r2SCAN-D4//ωB97X-D3(BJ) run on electron-impact ion-pair formation from gas-phase W(O)H2 giving rearranged WH2⁺ and O⁻ (remark: not checked against measurements) finished: reaction threshold energy from thermochemistry at 0 K = 14.59 eV
harmonic transition-state theory on optB88-vdW//rev-vdW-DF2 run on reaction MoCp(CO)2(NO)* → MoCp(CO)(NO)* + CO* on Mo(110) precovered with 1.1 (Cp) per nm², simulation cell of 1.75 nm² in the surface plane (remark: the same calculation in rev-vdW-DF2 missed its lab check on clean surfaces' barriers; it may split as it lands; the barrier may be too high, as the path starts above the reactants' lowest state; may be too fast, as any rise to the separated fragments isn't counted) finished: log10(kf/s⁻¹) at 200 °C = 5.5, log10(kf/s⁻¹) at 300 °C = 6.9, log10(kf/s⁻¹) at 400 °C = 7.8
HSE06 on r2SCAN geometries run on a-InGaZnO4 (low density, 4.75 g/cc), O atom (bonded to 1 In, 1 Ga and 1 Zn; to 2 In, 1 Ga and 1 Zn without the defect; 3.86 Å from the defect) at an O vacancy holding two H (charge +2; as one H on metal and a hydroxyl; the missing O was bonded to 2 In and 1 Zn; nearest metals In at 2.0 Å, Zn at 2.5 Å, Zn at 2.8 Å, Zn at 3.7 Å and Ga at 4.0 Å) (remark: such values missed their lab check; a learned potential made the glass; includes a lasting rearrangement of the glass) finished: nuclear quadrupole coupling constant C_Q of ¹⁷O = 5.10 MHz
HSE06 on r2SCAN geometries run on In-Ga-Zn oxide (amorphous, 1:1:2 metal atomic ratio), H atom (of a hydroxyl; nearest O at 0.986 and 2.01 Å; its O has Zn at 1.97 Å (which has 4 O), Zn at 2.05 Å (4 O), In at 2.31 Å (5 O)) at interstitial H (charge -1; as a hydroxyl; nearest metals Zn at 2.4 Å, Zn at 2.4 Å, Zn at 2.5 Å, Ga at 2.8 Å and In at 3.0 Å) (remark: such values missed their lab check, which had only other elements; a learned potential made the glass; it may ionize in a larger cell; metals trap two of the electrons, and in HSE06 such forms are almost never as stable as charge +1) finished: ²H NMR quadrupolar coupling parameter C_Q = 0.240 MHz, quadrupolar asymmetry = 0.03
rev-vdW-DF2 run on one Na atom on free-standing monolayer 1H-TaS2 with O in place of one S of the upper face, where it lands from above finished: Bader effective charge of Na, positive for electron loss = 0.90 e, μ_Na (Hirshfeld) = 0.00 μ_B, total magnetic moment = 0 μ_B, minimum Na–O distance = 2.26 Å, minimum Na–S distance = 2.87 Å, minimum Na–Ta distance = 3.52 Å
binary-encounter-Bethe (BEB) theory on Hartree-Fock orbitals with an ωB97M-V threshold run on gaseous Rh(C5Me5)(CO)2, name: dicarbonyl(pentamethylcyclopentadienyl)rhodium (remark: not checked against measurements; Hartree-Fock's electronic state may differ from DFT's) finished: total electron-impact ionization cross section at 8 eV = 0.347 Å², total electron-impact ionization cross section at 10 eV = 1.06 Å², total electron-impact ionization cross section at 12 eV = 2.12 Å², total electron-impact ionization cross section at 15 eV = 4.35 Å², total electron-impact ionization cross section at 20 eV = 10.7 Å², total electron-impact ionization cross section at 30 eV = 21.1 Å²
RPBE//rev-vdW-DF2 run on bond scission in SiH3N(CH3)2* to give N(CH3)2* and SiH3* on ZrSi2(021) with Si termination (axis convention c < a < b) (remark: the path may rise further; only an estimate, as no saddle converged) finished: transition-state energy relative to the gas-phase reactant = 0.33 eV
r²SCAN run on quartz (SiO2) [P3_221, #154], Bi at the Si position, charge state +1 (remark: such values missed their lab check) finished: initial-state EB(defective) − EB(pristine) for O 1s, averaged over 4 atoms 2.0 Å from the defect center = 2.16 eV, initial-state ΔBE(O 1s) vs. defect-free crystal (single atom at r = 3.4 Å from defect center) = 1.10 eV, initial-state O 1s core-level binding-energy shift relative to the perfect crystal, averaged over 2 atoms 3.5 Å from the defect center (3rd highest value among 3 site types at that distance) = 0.88 eV, O 1s binding-energy shift from the defect-free crystal in the initial-state approximation (average of 2 atoms 3.5 Å from the defect center, 2nd highest shift of 3 distinct groups at that distance) = 1.02 eV, initial-state O 1s core-level binding-energy shift relative to the perfect crystal (single atom 3.5 Å from the defect center, highest value among 3 inequivalent sites at that distance) = 1.07 eV, initial-state ΔBE(O 1s) vs. defect-free crystal (single atom at r = 4.0 Å from defect center) = 0.89 eV